| crystal | case | theory | remark | result |
|---|---|---|---|---|
| CF3 adsorbed on the hydroxylated monoclinic ZrO2 (-111) surface (4.5 bridging OH/nm²) | coverage 0.75 per nm², intact | r²SCAN+rVV10 | the gap nearly closes, so it's sensitive to the cell and method; a bond of the surface opens | shortest bond from adsorbate C to surface O 1.29 Å; min. d(H···F), H-bond with surface O-H as the donor 2.13 Å; largest change in d(C–F) from the free to the adsorbed molecule 0.069 Å |
| trifluoroacetylacetone (enol) adsorbed on Ir(111), with a quarter layer of O in fcc hollows (2×2) | coverage 0.98 per nm², intact | rev-vdW-DF2 | a bond of the surface opens | shortest bond from adsorbate C to surface O 1.33 Å |
| CF2 adsorbed on hydroxylated anatase TiO2(001), with 4.7 terminal OH per nm² | coverage 0.78 per nm², intact | r²SCAN+rVV10 | the gap nearly closes, so it's sensitive to the cell and method; the real surface's reconstruction is left out; a bond of the surface opens | shortest bond from adsorbate C to surface O 1.36 Å; largest change in d(C–F) from the free to the adsorbed molecule 0.065 Å |